Simulation summary

Q: What does r2SCAN give for Ti2MoCN2 (Imm2)?
A: The density of states within about 0.2 eV of the Fermi level is 0.389 states/eV per atom.

Q: What does TPSS give for SrNb2C2 (P2/m) (-1% biaxial strain in the (010) plane)?
A: The density of states within about 0.2 eV of the Fermi level is 0.480 states/eV per atom.